We ran r2SCAN on CuRu4Ni3 (P2/m, No. 10) and found that its formation energy is 0.2 eV/atom.
When LiNaTa2O6 (Amm2, No. 38) is calculated with SevenNet-0 (machine-learned potential), the formation energy is -2.7 eV/atom.
When Zn2Al3 (P-3m1, No. 164) is calculated with PET-OMAD-S (machine-learned potential), the formation energy is 0.1 eV/atom.
We ran SevenNet-l3i5 (machine-learned potential) on PbGe2Cl6 (C2/m, No. 12) (remark: doubtful: it relaxed to a cell whose proportions differ from the given one's by over 8%) and found that its formation energy is -1.0 eV/atom.
When Ba2SrIn2As4 (C2/m, No. 12) is calculated with PET-OMat-S (machine-learned potential), the formation energy is -0.8 eV/atom.
When VWO5 (C2/c) is calculated with HSE06 (remark: doubtful: it includes the strain energy of another functional's geometry), the formation energy is -2.2 eV/atom.
When CsRbLi2SSe (Amm2, No. 38) is calculated with PBEsol, the formation energy is -1.0 eV/atom.
When K2AuGaF6 (C2/m) is calculated with optB88-vdW (remark: doubtful: it includes the strain energy of another functional's geometry), the formation energy is -2.4 eV/atom.
When WMo3S4Te4 (P-6m2, No. 187) is calculated with r²SCAN+rVV10 (remark: doubtful: it includes the strain energy of another functional's geometry), the formation energy is -0.6 eV/atom.
We ran r2SCAN on Cd3SnHgSe5 (R3m, No. 160) and found that its formation energy is -0.5 eV/atom.
We ran PET-MAD-S 1.6 (machine-learned potential) on AuSbTe2 (Cmmm, No. 65) and found that its formation energy is 0.0 eV/atom.
When Zr3In2Ga (P4/mmm, No. 123) is calculated with optB86b-vdW (remark: doubtful: it includes the strain energy of another functional's geometry), the formation energy is -0.4 eV/atom.
When ordered Zr0.5Ti0.5Te3 (P-1, No. 2) is calculated with rVV10, the formation energy is -0.5 eV/atom.
We ran PBEsol on Ru4CuAl3 (P4/mmm, No. 123) and found that its formation energy is -0.3 eV/atom.
We ran PET-OMat-S (machine-learned potential) on WB2 (R-3m, No. 166) and found that its formation energy is -0.3 eV/atom.
We ran BEEF-vdW on U2Fe3Si (P63/mmc, No. 194) (remark: doubtful: it includes the strain energy of another functional's geometry) and found that its formation energy is -0.4 eV/atom.
We ran r2SCAN on RuSi3O8 (Immm, No. 71) and found that its formation energy is -2.4 eV/atom.
We ran SevenNet-l3i5 (machine-learned potential) on Lu2Mo2C3 (C2/m) and found that its formation energy is -0.4 eV/atom.
We ran OFR2 on InAl2NAs2 (P3m1, No. 156) (remark: doubtful: it includes the strain energy of another functional's geometry) and found that its formation energy is -0.3 eV/atom.
When MgCdZn2S4 (I-42m, No. 121) is calculated with PBEsol, the formation energy is -0.9 eV/atom.
We ran r2SCAN on Zr6FeAl2 (P-62m, No. 189) and found that its formation energy is -0.3 eV/atom.
We ran WC on Nb2PtAg3 (Pmm2, No. 25) (remark: doubtful: it includes the strain energy of another functional's geometry) and found that its formation energy is 0.0 eV/atom.
When Mg2Hg3S4Se (Imm2) is calculated with r2SCAN, the formation energy is -0.8 eV/atom.
We ran r2SCAN on Pb3Ti2SnO9 (Cm, No. 8) and found that its formation energy is -2.3 eV/atom.